| formula | space group | case | theory | remark | result |
|---|---|---|---|---|---|
| MoGeSi | I4mm, tetragonal | Mo_Ge× defect, 27-atom supercell, elemental reference states | AM05 | doubtful: it includes the strain energy of another functional's geometry | ΔEf 2.99 eV |
| Bi2SbAsSe3Te3 | - | isolated sheet | PET-MAD-S 1.6 (machine-learned potential) | doubtful: the cell and its end members may not have kept one structure | mixing energy relative to isostructural Bi2Sb2Se3Te3 and Bi2As2Se3Te3 sheets -0.793 meV atom⁻¹ |